Computed values

Cd3ZnSe3Te [Cm, monoclinic] / DD-RSH-CAM / calculated smallest direct gap 1.727 eV